Calculated properties

crystal	symmetry	theory	Curie temperature [K]	mean-field transition temperature T_MF [K]	Curie-Weiss temperature θ_CW [K]	width of the magnon spectrum [meV]	spin stiffness D [meV Å²]	exchange stiffness [pJ/m]	expt.
VO₂	#29	r2SCAN+U	247	323	323	277	331	4.5	VO2 (phase not stated): Curie-Weiss temperature = -629 K (metallic phase above 340 K, magnetic susceptibility)